Simulation summary

formula  symmetry  case  theory  elastic constant C<sub>13</sub> [GPa]  elastic constant C<sub>33</sub> [GPa]  elastic constant C<sub>44</sub> [GPa]  isotropic Poisson ratio (VRH)  polycrystalline longitudinal sound velocity [km s⁻¹]  transverse wave speed c<sub>T</sub> in a polycrystalline solid [km s⁻¹]
anti-CdCl2-type Cs2O  R-3m  at 3 GPa  DFT-PBEsol  25.33  42.22  11.42  0.351  2.809  1.345